Simulation summary

HISS predicts that Os on Sn's site in rutile SnO2 in P42/mnm (net spin 0 μB at charge +2 and 1 μB at charge +1, in a metastable form at charge +1) (remark: a lower electronic state was found; such values missed their lab check) has an E$_{em}$ for electron capture at q = +2 (vertical, if radiative) of 1.65 eV, an E$_{abs}$ for electron photoemission to the conduction band from q = +1 (vertical) of 3.55 eV, a vertical transition energy for radiative hole capture, initial charge state +1 of 0.50 eV and an optical ionization energy (vertical) for hole detrapping from charge +2 of 2.40 eV.
HISS predicts that As substituting for Zr (As$_\text{Zr}$) in monoclinic ZrO$_{2}$ in P2$_{1}$/c (total spin moment of 0 μB in the +1 charge state and 1 μB in the 0 charge state) (remark: one charge is never the lowest (negative U); such values missed their lab check) has an E$_{em}$ for electron capture at q = +1 (vertical, if radiative) of 0.27 eV and an E$_{abs}$ for electron photoemission to the conduction band from q = 0 (vertical) of 5.03 eV.